DFT results

| crystal | symmetry | case | theory | remark | result |
|---|---|---|---|---|---|
| SrMn(PO4)2 | P-3 | - | r2SCAN+U | the magnetic order is undecided | largest atomic moment 2.60 μB; magnetisation 0.25 T; lead of parallel spins over the best other order 0.0 meV per magnetic atom |
| CoMnO3(OH) | Pm | - | r2SCAN+U | - | volume 8.0 Å³/atom |
| hexagonal CsRb2Bi | P63mc, hexagonal | - | r2SCAN+rVV10 | - | density 4.06 g/cm³; energy above competing phases 33 meV/atom; cohesive energy 1.73 eV/atom |
| rhombohedral Rb2KScF6 | R3, rhombohedral | - | DFT (r2SCAN) | - | density 3.23 g/cm³; cohesive energy 4.69 eV/atom |
| Rb2Os2Mo6O27 | P-1 | - | r2SCAN+U | - | density 3.86 g/cm³; energy above competing phases 16 meV/atom |
| AgCd2GaS4 | Pmn21 | - | r2SCAN+rVV10 | - | magnetic moment 0.00 μB/atom |
| hexagonal Ti2TaAlC2 | P63/mmc, hexagonal | - | DFT (r2SCAN) | - | magnetic moment 0.00 μB/atom |
| hexagonal Hf9Se | P-6m2, hexagonal | compare: mixture | DFT (LDA) | - | volume in LDA 20.54 Å³ per atom; formation energy in LDA -0.221 eV per atom |